| crystal | space group | system | theory | result |
|---|---|---|---|---|
| PbMgP$_{2}$ | I-42d | +0.8% uniaxial strain parallel to [001] | GAM | mean atomic volume 26.9 Å^3/atom |
| InK$_{2}$H$_{5}$ | P4/mmm | - | DFT (LDA) | E$_{form}$ -0.16 eV per atom |